First-principles data

Ag2 Al2 S3 Se1 (No. 5), (001) surface, top layer S, then Al, from the bulk band edges; HSE; ionization energy: 6.86 eV
Ge2 O6 Ti1 (No. 15), (11-1) surface, top layer O, then Ge, from the bulk band edges; HSE; ionization energy: 9.40 eV
Cu10 Hg3 S20 Sn5 Zn2 (No. 5), (11-4) surface, top layer Hg3Zn2Sn5S10, then Cu10S10, from the bulk band edges; r²SCAN; ionization energy: 5.21 eV
Cd4 Se1 Te3 (No. 25), (100) surface, top layer Cd2Te2, then Cd2TeSe, from the bulk band edges; r2SCAN+rVV10; ionization energy: 5.59 eV
nowackiite (Cu6Zn3As4S12), (10-11) surface, top layer Zn (out of ZnS), then S (out of AsS) and Cu, from the bulk band edges; r²SCAN; ionization energy: 5.00 eV
Cu2 S3 Si1 Te1 Zn1 (No. 8), (110) surface, top layer half a layer of Zn, then S, from the bulk band edges; r²SCAN; ionization energy: 5.43 eV
BaCa4Cu2N4 (P4/ncc), (001) surface, ending in 4 Ca over 4 N, from the bulk band edges; HSE; ionization energy: 2.76 eV
Ca2 Fe7 O11 (No. 12), (001) surface, top layer O, then Fe, from the bulk band edges; HSE; ionization energy: 5.26 eV
Ca1 Fe3 O12 Ti4 (No. 204), (211) surface, top layer O, then O and O, from the bulk band edges; r2SCAN+U; ionization energy: 6.08 eV
cubic rubidium sulfide, (331) surface, top layer Rb, then S, from the bulk band edges; r2SCAN+rVV10; ionization energy: 3.48 eV
Sr3GaP3 (Cmce), (001) surface, ending in Sr over 2 Sr, from the bulk band edges; r2SCAN+rVV10; ionization energy: 3.42 eV
Tl3V5O14 (P31m), (10-10) surface, ending in O over Tl, from the bulk band edges; HSE; ionization energy: 7.80 eV
Pb3 Sn1 Te4 (No. 221), (100) surface, top layer PbSnTe2, then Pb2Te2, from the bulk band edges; r2SCAN+rVV10; ionization energy: 4.02 eV
Bi1 O6 Ta1 Ti1 (No. 163), (10-10) surface, top layer Ti (out of TiTa), then half a layer of O, half a layer of O, Ta (out of TiTa) and Bi2O4, from the bulk band edges; HSE; ionization energy: 5.94 eV
Cs1 S4 Si1 Tm1 (No. 19), (010) surface, top layer half a layer of S, then S, from the bulk band edges; HSE (remark: 4f levels left out); ionization energy: 6.62 eV
As1 F1 O4 Ti1 (No. 15), (101) surface, top layer 0.5 F (out of TiAsF), then O, O, TiAsF0.5 (out of TiAsF) and O, from the bulk band edges; HSE; ionization energy: 10.59 eV
P1 Sb1 Sr3 (No. 62), (001) surface, top layer 2 Sr, then Sr, from the bulk band edges; HSE; ionization energy: 3.26 eV
N3 Sc1 Y2 (No. 71), (103) surface, top layer N3 Sc1 Y2, then N3 Sc1 Y2, from the bulk band edges; r²SCAN; ionization energy: 3.40 eV
Al1 As4 In3 (No. 215), (210) surface, top layer half a layer of In, then As, from the bulk band edges; HSE; ionization energy: 5.36 eV
chromium thiophosphate (No. 12), (111) surface, top layer S, then S and Cr, from the bulk band edges; r2SCAN+rVV10; ionization energy: 5.95 eV
B2 Ca1 O8 Si2 (No. 2), (100) surface, top layer O, then SiO, from the bulk band edges; r²SCAN; ionization energy: 8.11 eV
M-LiTa3O8, (010) surface, top layer 2 O, then 2 O and 2 Ta, from the bulk band edges; r²SCAN; ionization energy: 9.46 eV
F6 Mo1 W1 (No. 148), (01-12) surface, top layer half a layer of F, then 2 F and WMo, from the bulk band edges; r2SCAN+U; ionization energy: 6.31 eV
cesium triborate (No. 19), (011) surface, top layer O, then CsB, from the bulk band edges; r²SCAN; ionization energy: 6.61 eV
AgGaTeSe (Cc), (11-1) surface, ending in Ag over Se, from the bulk band edges; HSE; ionization energy: 5.63 eV
Cu1 La3 Se7 Sn1 (No. 173), (10-10) surface, top layer half a layer of Cu, then Se, from the bulk band edges; r2SCAN+rVV10; ionization energy: 5.40 eV
Ag3SbSe2S2 (C2), (100) surface, ending in Ag over Se, from the bulk band edges; r2SCAN+rVV10; ionization energy: 5.52 eV
layered perovskite NaYTiO4 (No. 57), (211) surface, top layer Na2O, then 2 O, from the bulk band edges; HSE; ionization energy: 6.96 eV
wolframite-type indium vanadate (No. 13), (010) surface, top layer 2 O, then In, from the bulk band edges; HSE; ionization energy: 7.71 eV
Ge2 Na2 O7 Zr1 (No. 2), (001) surface, top layer NaO, then GeO2, from the bulk band edges; r²SCAN; ionization energy: 7.11 eV
Ca2 S1 Se1 (No. 166), (10-14) surface, top layer Ca2 S1 Se1, then Ca2 S1 Se1, from the bulk band edges; HSE; ionization energy: 5.21 eV
scheelite zirconium germanate, (101) surface, top layer O, then Ge, O and O, from the bulk band edges; HSE; ionization energy: 9.04 eV